1. vanadium digermanide [No. 139]: LDA Debye temperature from elastic wave velocities 529.5 K
2. EuMn4B4 [P42/n]: PBE+U volume per atom 11.2 Å³ per atom